First-principles data

Zn3SrBa2F12 (R-3m, no. 166) was studied in r²SCAN, where its minimum Zn–F interatomic distance equals 2.01 Å, its minimum Ba–F interatomic distance equals 2.50 Å and its minimum Sr–F interatomic distance equals 2.58 Å.
Within r2SCAN+rVV10, C12H10ClFN2O2 (P-1, no. 2) is found to have a smallest carbon–carbon separation d_min of 1.38 Å and a minimum C–Cl interatomic distance of 1.74 Å.
LiNiGeO4 (Imma) was studied in r2SCAN+U, where its minimum Ge–O interatomic distance equals 1.89 Å, its minimum Ni–O interatomic distance equals 1.90 Å and its minimum Li–O interatomic distance equals 1.92 Å.
Within r²SCAN, SrIn2Sn2 (P-3m1) is found to have a minimum In–Sn interatomic distance of 2.91 Å and a minimum Sr–Sn interatomic distance of 3.41 Å.
C16H12F2N2O2 (P-1, no. 2) was studied in r2SCAN+rVV10, where its minimum H–N interatomic distance equals 1.01 Å, its minimum C–H interatomic distance equals 1.08 Å, its minimum C–N interatomic distance equals 1.16 Å, its minimum C–O interatomic distance equals 1.23 Å, its smallest carbon–carbon separation d_min equals 1.35 Å and its minimum C–F interatomic distance equals 1.35 Å.
Within r²SCAN, SnZn3Na2P4 (Cm, no. 8) is found to have a minimum Zn–P interatomic distance of 2.28 Å, a minimum Sn–P interatomic distance of 2.50 Å and a minimum Na–P interatomic distance of 2.96 Å.
Within r²SCAN, Cr3SrK2H12 (R-3m, no. 166) is found to have a minimum Cr–H interatomic distance of 1.72 Å, a minimum Sr–H interatomic distance of 2.42 Å and a minimum K–H interatomic distance of 2.61 Å.
K2MnHfSe4 (P2/m) was studied in r2SCAN+rVV10, where its minimum Hf–Se interatomic distance equals 2.68 Å, its minimum Mn–Se interatomic distance equals 2.71 Å and its minimum K–Se interatomic distance equals 3.17 Å.
Al2AgPd (P4/mmm, no. 123) was studied in r²SCAN, where its minimum Pd–Al interatomic distance equals 2.64 Å and its minimum Ag–Al interatomic distance equals 2.76 Å.
Within r2SCAN+rVV10, C16H17NO4S2 (P-1, no. 2) is found to have a minimum C–H interatomic distance of 1.08 Å, a minimum C–O interatomic distance of 1.22 Å, a minimum C–N interatomic distance of 1.34 Å, a smallest carbon–carbon separation d_min of 1.36 Å and a minimum C–S interatomic distance of 1.67 Å.
ReRa2NaO6 (Fm-3m, no. 225) was studied in r²SCAN, where its minimum Re–O interatomic distance equals 1.88 Å, its minimum Na–O interatomic distance equals 2.33 Å and its minimum Ra–O interatomic distance equals 2.99 Å.
Within r2SCAN+rVV10, Li2CsSeBr (I4mm, no. 107) is found to have a minimum Li–Se interatomic distance of 2.48 Å, a minimum Li–Br interatomic distance of 2.67 Å and a minimum Cs–Se interatomic distance of 3.71 Å.
Ta6ZrC3S6 (C2/m, no. 12) was studied in r²SCAN, where its minimum Ta–C interatomic distance equals 2.21 Å, its minimum Ta–S interatomic distance equals 2.54 Å and its minimum Zr–S interatomic distance equals 2.55 Å.
UCu2Cs2S4 (C2/m, no. 12) was studied in r2SCAN+rVV10, where its minimum Cu–S interatomic distance equals 2.32 Å, its minimum U–S interatomic distance equals 2.69 Å and its minimum Cs–S interatomic distance equals 3.42 Å.
C7H6ClFN2S (P-1, no. 2) was studied in r2SCAN+rVV10, where its minimum C–Cl interatomic distance equals 1.73 Å.
CdCaP2O7 (P-1, no. 2) was studied in r²SCAN, where its minimum P–O interatomic distance equals 1.50 Å, its minimum Cd–O interatomic distance equals 2.27 Å and its minimum Ca–O interatomic distance equals 2.35 Å.